First-principles data

| formula | space group | system | functional | result |
|---|---|---|---|---|
| HfZrTaS6 | Cm | sheet, 1 layer | rev-vdW-DF2 | formation energy -1.43 eV per atom |
| CdAlCl$_4$ | P$\bar{1}$ | 2D form, 2-layer-thick film | sX-LDA | electron affinity 3.59 eV |